{"formula": "CsAgO(110) (I4/m) on top of GaN(112̄0) (P6₃mc)", "xc": "r2SCAN+rVV10", "ideal work of separation (W_sep) [J/m^2]": 0.59, "shortest interfacial contact distance [Å]": 1.90, "interface dipole [eV]": -2.27}
{"formula": "MgS(100) (Fm3̄m) on top of BN(100) (F4̄3m)", "xc": "r2SCAN+rVV10", "ideal work of separation (W_sep) [J/m^2]": 2.16, "shortest interfacial contact distance [Å]": 1.87, "interface dipole [eV]": -0.12}
{"formula": "Lu(101̄0) (P6₃/mmc) on top of AlInP₂(100) (P4̄m2) [zincblende (110)]", "xc": "r2SCAN+rVV10", "remark": "this method failed a lab check: work of separation", "ideal work of separation (W_sep) [J/m^2]": 2.48}
{"formula": "CaAg(010) (Cmcm) on top of HfGe₂(001) (Cmcm)", "xc": "r2SCAN+rVV10", "ideal work of separation (W_sep) [J/m^2]": 1.45, "shortest interfacial contact distance [Å]": 2.73, "work function of CaAg minus that of HfGe₂ [eV]": -1.57}